Crystal, Symmetry, System, Method, Magnetization M [Bohr magnetons per atom]
orthorhombic CrAsSe, #29, UUDD spin arrangement, r2SCAN, 0.00
trigonal PtFeBaO6, #163, ferromagnetic order, LDA, 0.24
Rb2CuNiCl6, P-3m1, -, revTPSS, 0.30
trigonal MnRaTeO6, #149, under an applied pressure of 6 GPa, LAK, 0.33